Computed values

We ran r2SCAN on ZnBe2Se2S (Imm2) and found that its bulk modulus K is 79 GPa.
When CaNiCo2O6 (C2/m) is calculated with r2SCAN+rVV10, the bulk modulus K is 135 GPa.